Within DFT-r2SCAN, tetragonal In2MgGeN4 (I-42m) (-0.5% biaxial strain in the (100) plane) is found to have a lowest ω_opt(Γ) (< 0 if imaginary) of 143.1 cm-1.

monoclinic Zn2Cd2TeS3 (Cm) was studied in DFT-PBEsol, where its lowest ω_opt(Γ) (< 0 if imaginary) equals 34.22 cm-1.

monoclinic Sn2PbHgS3Se (Pm) was studied in PET-OMAD-S (machine-learned potential), where its lowest ω_opt(Γ) (< 0 if imaginary) equals 14.01 cm-1.

Within DFT-PBEsol, orthorhombic Al2ZrZn3Ir6 (Immm) (-0.75% biaxial strain in the (100) plane) is found to have a lowest ω_opt(Γ) (< 0 if imaginary) of 81.15 cm-1.

Within DFT-r2SCAN, monoclinic Li3BrICl (Cc) is found to have a lowest ω_opt(Γ) (< 0 if imaginary) of 37.65 cm-1, a mean clamped-ion dielectric constant of 2.759 and a static refractive index n(0) averaged over directions of 1.661.

TaRhIr2 (P4/mmm) was studied in DFT (LDA), where its lowest ω_opt(Γ) (< 0 if imaginary) equals 130.0 cm-1.

Sr2PtAl2Ga (P-6m2) was studied in MACE-MPA-0 (machine-learned potential), where its lowest ω_opt(Γ) (< 0 if imaginary) equals 57.90 cm-1.

Within PBE0, monoclinic CdCu2SiSSe3 (Cm) (-0.8% uniaxial strain along [100]) is found to have a lowest ω_opt(Γ) (< 0 if imaginary) of 52.24 cm-1.

cubic OsNbAs (F-43m) was studied in HSE12, where its lowest ω_opt(Γ) (< 0 if imaginary) equals 212.5 cm-1.

trigonal Zr3S2Se4 (P-3m1) was studied in HSE06+D3(BJ), where its lowest ω_opt(Γ) (< 0 if imaginary) equals 28.35 cm-1.

Within DFT-PBEsol, trigonal WTiN (P31m) is found to have a lowest ω_opt(Γ) (< 0 if imaginary) of 138.9 cm-1, an ab-plane electron-phonon resistivity at room temperature of 46.47 μΩ cm, a phonon-limited resistivity along the c axis at room temperature of 24.32 μΩ cm, a dimensionless electron–phonon coupling λel-ph of 0.389 and an electron mean free path at room temperature of 4.740 nm.

Within vdW-DF-cx, Cs2LiInF6 (P-3m1) is found to have a lowest ω_opt(Γ) (< 0 if imaginary) of 43.31 cm-1.